Relaxed structures from a DFT study of CH2OH adsorbed on Mo(110) precovered with 6.2 I per nm²

They can include metastable forms and reference structures, such as a clean host or a free molecule. Learned potentials proposed many of the starting structures, and made any amorphous part.

A slab (CH3I7Mo64O), relaxed in rev-vdW-DF2 with the first 32 atoms held:
76
Lattice="10.9074 0 0 -3.6358 10.2836 0 0 0 22.5" pbc="T T F"
Mo 0 0 6
Mo 2.727 0 6
Mo 5.454 0 6
Mo 8.181 0 6
Mo -0.909 2.571 6
Mo 1.818 2.571 6
Mo 4.545 2.571 6
Mo 7.272 2.571 6
Mo -1.818 5.142 6
Mo 0.909 5.142 6
Mo 3.636 5.142 6
Mo 6.363 5.142 6
Mo -2.727 7.713 6
Mo 0 7.713 6
Mo 2.727 7.713 6
Mo 5.454 7.713 6
Mo 0.909 1.285 8.226
Mo 3.636 1.285 8.226
Mo 6.363 1.285 8.226
Mo 9.089 1.285 8.226
Mo 0 3.856 8.226
Mo 2.727 3.856 8.226
Mo 5.454 3.856 8.226
Mo 8.181 3.856 8.226
Mo -0.909 6.427 8.226
Mo 1.818 6.427 8.226
Mo 4.545 6.427 8.226
Mo 7.272 6.427 8.226
Mo -1.818 8.998 8.226
Mo 0.909 8.998 8.226
Mo 3.636 8.998 8.226
Mo 6.363 8.998 8.226
Mo 4.528 2.582 10.446
Mo 2.743 7.706 10.449
Mo 0 0.003 10.467
Mo 8.17 0 10.452
Mo -0.897 2.557 10.454
Mo 1.818 2.585 10.482
Mo 7.283 2.564 10.46
Mo 0.91 5.146 10.482
Mo 3.626 5.137 10.48
Mo 6.365 5.137 10.458
Mo 9.087 5.145 10.461
Mo -0.004 7.715 10.46
Mo 5.455 7.707 10.465
Mo 8.162 7.727 10.457
Mo -0.898 10.281 10.452
Mo 1.824 10.278 10.457
Mo 6.315 1.324 12.535
Mo -0.978 6.474 12.539
Mo 0.966 8.959 12.548
Mo 6.305 9.039 12.546
Mo 0.967 1.249 12.559
Mo 8.234 3.818 12.555
Mo 4.574 6.407 12.576
Mo 3.636 1.269 12.696
Mo 2.773 3.824 12.658
Mo -0.026 3.853 12.725
Mo 5.465 3.864 12.694
Mo 1.815 6.446 12.706
Mo 7.254 6.415 12.749
Mo 3.638 9.001 12.712
Mo 9.092 1.286 12.752
Mo -1.813 9.018 12.753
C 3.833 3.082 14.501
H 3.723 2.069 14.929
O 2.666 3.845 14.898
I 7.329 0.571 14.982
I -0.077 1.974 14.989
H 4.741 3.517 14.956
I 7.212 4.531 15.019
I 0.036 5.759 14.979
I 7.355 8.308 14.975
I -0.044 9.679 15.014
I 3.636 7.07 15.114
H 2.958 4.748 15.193

A slab (CH3I7Mo64O), relaxed in rev-vdW-DF2 with the first 32 atoms held:
76
Lattice="10.9074 0 0 -3.6358 10.2836 0 0 0 22.5" pbc="T T F"
Mo 0 0 6
Mo 2.727 0 6
Mo 5.454 0 6
Mo 8.181 0 6
Mo -0.909 2.571 6
Mo 1.818 2.571 6
Mo 4.545 2.571 6
Mo 7.272 2.571 6
Mo -1.818 5.142 6
Mo 0.909 5.142 6
Mo 3.636 5.142 6
Mo 6.363 5.142 6
Mo -2.727 7.713 6
Mo 0 7.713 6
Mo 2.727 7.713 6
Mo 5.454 7.713 6
Mo 0.909 1.285 8.226
Mo 3.636 1.285 8.226
Mo 6.363 1.285 8.226
Mo 9.089 1.285 8.226
Mo 0 3.856 8.226
Mo 2.727 3.856 8.226
Mo 5.454 3.856 8.226
Mo 8.181 3.856 8.226
Mo -0.909 6.427 8.226
Mo 1.818 6.427 8.226
Mo 4.545 6.427 8.226
Mo 7.272 6.427 8.226
Mo -1.818 8.998 8.226
Mo 0.909 8.998 8.226
Mo 3.636 8.998 8.226
Mo 6.363 8.998 8.226
Mo 4.513 2.581 10.436
Mo 6.363 5.142 10.442
Mo 2.745 7.706 10.446
Mo -0.893 10.262 10.446
Mo 0.002 0.004 10.468
Mo 5.447 0.005 10.46
Mo 8.168 0.01 10.453
Mo -0.894 2.56 10.457
Mo 1.835 2.566 10.486
Mo 7.287 2.564 10.459
Mo -1.818 5.139 10.469
Mo 0.916 5.141 10.489
Mo 3.619 5.146 10.458
Mo -0.004 7.702 10.464
Mo 5.453 7.716 10.463
Mo 8.162 7.725 10.454
Mo 6.273 1.358 12.525
Mo 0.964 8.955 12.521
Mo 6.306 9.04 12.545
Mo 0.972 1.247 12.568
Mo 8.233 3.833 12.58
Mo 5.483 3.906 12.588
Mo 4.563 6.416 12.554
Mo -0.997 6.468 12.555
Mo 9.081 1.299 12.741
Mo -0.02 3.848 12.734
Mo 2.779 3.869 12.653
Mo 1.813 6.433 12.717
Mo 7.268 6.43 12.743
Mo 3.641 9.007 12.731
Mo -1.807 9.012 12.751
Mo 3.618 1.353 12.872
O 2.886 3.829 14.823
C 3.374 2.431 14.858
I 7.3 0.601 14.957
I -0.134 1.958 14.987
I 6.918 4.485 14.988
I 0.057 5.711 14.968
I 7.357 8.281 14.978
I -0.007 9.606 14.994
H 3.579 4.454 15.136
I 3.583 7.14 15.051
H 4.378 2.437 15.313
H 2.675 1.919 15.531

A slab (CH3I7Mo64O), relaxed in rev-vdW-DF2 with the first 32 atoms held:
76
Lattice="10.9074 0 0 -3.6358 10.2836 0 0 0 22.5" pbc="T T F"
Mo 0 0 6
Mo 2.727 0 6
Mo 5.454 0 6
Mo 8.181 0 6
Mo -0.909 2.571 6
Mo 1.818 2.571 6
Mo 4.545 2.571 6
Mo 7.272 2.571 6
Mo -1.818 5.142 6
Mo 0.909 5.142 6
Mo 3.636 5.142 6
Mo 6.363 5.142 6
Mo -2.727 7.713 6
Mo 0 7.713 6
Mo 2.727 7.713 6
Mo 5.454 7.713 6
Mo 0.909 1.285 8.226
Mo 3.636 1.285 8.226
Mo 6.363 1.285 8.226
Mo 9.089 1.285 8.226
Mo 0 3.856 8.226
Mo 2.727 3.856 8.226
Mo 5.454 3.856 8.226
Mo 8.181 3.856 8.226
Mo -0.909 6.427 8.226
Mo 1.818 6.427 8.226
Mo 4.545 6.427 8.226
Mo 7.272 6.427 8.226
Mo -1.818 8.998 8.226
Mo 0.909 8.998 8.226
Mo 3.636 8.998 8.226
Mo 6.363 8.998 8.226
Mo -0.897 2.564 10.443
Mo 6.373 5.109 10.427
Mo 8.172 0.011 10.46
Mo 10.902 0.001 10.465
Mo 1.826 2.575 10.454
Mo 4.528 2.573 10.458
Mo 7.27 2.565 10.464
Mo 0.893 5.15 10.459
Mo 3.64 5.142 10.467
Mo 9.071 5.151 10.467
Mo -0.002 7.714 10.469
Mo 2.745 7.704 10.461
Mo 5.47 7.698 10.478
Mo 8.161 7.724 10.458
Mo -0.903 10.272 10.462
Mo 1.819 10.28 10.47
Mo 0.958 1.304 12.526
Mo 6.305 1.316 12.547
Mo 8.239 3.813 12.536
Mo 2.677 3.909 12.542
Mo 4.643 6.385 12.56
Mo -0.981 6.49 12.554
Mo 0.95 8.966 12.552
Mo 6.34 9.071 12.551
Mo 3.635 1.286 12.743
Mo 9.089 1.309 12.739
Mo 0.007 3.881 12.702
Mo 5.457 3.852 12.746
Mo 1.822 6.44 12.747
Mo -1.828 9 12.731
Mo 3.663 9 12.746
Mo 7.265 6.433 12.879
O 7.474 8.965 14.427
C 7.342 7.54 14.82
I 7.319 0.582 14.996
I 3.687 3.143 14.986
I 7.206 4.454 15.007
I 0.076 5.688 14.977
I 3.568 7.11 14.987
I -0.154 9.611 15.019
I -0.038 1.886 15.076
H 7.42 9.659 15.137
H 8.228 7.292 15.426
H 6.431 7.461 15.436

A slab (CH3I7Mo64O), relaxed in rev-vdW-DF2 with the first 32 atoms held:
76
Lattice="10.9074 0 0 -3.6358 10.2836 0 0 0 22.5" pbc="T T F"
Mo 0 0 6
Mo 2.727 0 6
Mo 5.454 0 6
Mo 8.181 0 6
Mo -0.909 2.571 6
Mo 1.818 2.571 6
Mo 4.545 2.571 6
Mo 7.272 2.571 6
Mo -1.818 5.142 6
Mo 0.909 5.142 6
Mo 3.636 5.142 6
Mo 6.363 5.142 6
Mo -2.727 7.713 6
Mo 0 7.713 6
Mo 2.727 7.713 6
Mo 5.454 7.713 6
Mo 0.909 1.285 8.226
Mo 3.636 1.285 8.226
Mo 6.363 1.285 8.226
Mo 9.089 1.285 8.226
Mo 0 3.856 8.226
Mo 2.727 3.856 8.226
Mo 5.454 3.856 8.226
Mo 8.181 3.856 8.226
Mo -0.909 6.427 8.226
Mo 1.818 6.427 8.226
Mo 4.545 6.427 8.226
Mo 7.272 6.427 8.226
Mo -1.818 8.998 8.226
Mo 0.909 8.998 8.226
Mo 3.636 8.998 8.226
Mo 6.363 8.998 8.226
Mo -1.801 5.128 10.448
Mo 10.894 0.008 10.461
Mo 1.829 2.569 10.455
Mo 4.542 2.574 10.463
Mo 7.256 2.581 10.46
Mo 9.994 2.574 10.469
Mo 0.911 5.146 10.462
Mo 6.367 5.137 10.472
Mo 3.623 5.155 10.455
Mo -0.021 7.718 10.456
Mo 2.73 7.719 10.467
Mo 5.47 7.701 10.456
Mo 8.173 7.705 10.456
Mo -0.908 10.281 10.463
Mo 1.834 10.272 10.454
Mo 4.548 10.282 10.471
Mo 3.68 1.266 12.547
Mo 9.029 1.328 12.548
Mo 5.389 3.901 12.545
Mo 7.365 6.383 12.545
Mo 1.755 6.486 12.538
Mo -1.81 9.041 12.545
Mo 3.696 8.959 12.549
Mo 0.045 3.827 12.558
Mo 0.897 1.309 12.738
Mo 6.345 1.267 12.742
Mo 2.718 3.865 12.737
Mo -0.9 6.423 12.737
Mo 6.389 8.998 12.745
Mo 8.179 3.847 12.78
Mo 4.553 6.436 12.754
Mo 0.853 9.011 12.776
C -0.699 8.789 14.518
H -1.792 9.111 14.596
O -0.749 7.383 14.91
I 10.04 0.544 14.982
I 2.645 1.997 14.999
I 6.399 3.143 14.984
I 2.785 5.755 14.995
I 6.347 7.087 14.989
I 2.615 9.631 15.001
I -0.976 4.316 15.071
H 0.151 7.111 15.2
H -0.257 9.386 15.329

A slab (CH3I7Mo64O), relaxed in rev-vdW-DF2 with the first 32 atoms held:
76
Lattice="10.9074 0 0 -3.6358 10.2836 0 0 0 22.5" pbc="T T F"
Mo 0 0 6
Mo 2.727 0 6
Mo 5.454 0 6
Mo 8.181 0 6
Mo -0.909 2.571 6
Mo 1.818 2.571 6
Mo 4.545 2.571 6
Mo 7.272 2.571 6
Mo -1.818 5.142 6
Mo 0.909 5.142 6
Mo 3.636 5.142 6
Mo 6.363 5.142 6
Mo -2.727 7.713 6
Mo 0 7.713 6
Mo 2.727 7.713 6
Mo 5.454 7.713 6
Mo 0.909 1.285 8.226
Mo 3.636 1.285 8.226
Mo 6.363 1.285 8.226
Mo 9.089 1.285 8.226
Mo 0 3.856 8.226
Mo 2.727 3.856 8.226
Mo 5.454 3.856 8.226
Mo 8.181 3.856 8.226
Mo -0.909 6.427 8.226
Mo 1.818 6.427 8.226
Mo 4.545 6.427 8.226
Mo 7.272 6.427 8.226
Mo -1.818 8.998 8.226
Mo 0.909 8.998 8.226
Mo 3.636 8.998 8.226
Mo 6.363 8.998 8.226
Mo 10.892 0.02 10.437
Mo -0.011 7.729 10.445
Mo 5.46 7.708 10.442
Mo 2.728 0.007 10.466
Mo 8.164 0.011 10.455
Mo 1.839 2.557 10.453
Mo 4.553 2.571 10.473
Mo 7.264 2.573 10.474
Mo 9.998 2.559 10.49
Mo -1.801 5.133 10.457
Mo 0.902 5.144 10.47
Mo 6.365 5.14 10.469
Mo 3.617 5.152 10.456
Mo -2.712 7.699 10.452
Mo 2.724 7.713 10.469
Mo 1.833 10.275 10.457
Mo 3.678 1.253 12.54
Mo 1.754 6.476 12.547
Mo -1.903 9.047 12.519
Mo 3.679 8.982 12.547
Mo 9.104 1.278 12.629
Mo 0.06 3.81 12.562
Mo 5.39 3.914 12.56
Mo 7.312 6.378 12.569
Mo 6.331 8.938 12.585
Mo 2.713 3.834 12.742
Mo -0.921 6.449 12.744
Mo 4.541 6.421 12.749
Mo 0.913 9.006 12.75
Mo 0.81 1.274 12.83
Mo 6.394 1.298 12.751
Mo 8.18 3.871 12.755
H 9.248 0.495 14.591
C 10.298 0.925 14.661
H 10.89 0.021 14.919
I -1.003 4.667 14.938
I 2.668 1.933 15.029
I 6.452 3.19 14.987
I 2.821 5.724 14.976
I 6.26 7.345 14.975
I -0.844 8.363 14.963
I 2.685 9.707 15.011
O 10.207 1.777 15.801
H 0.206 2.072 16.015
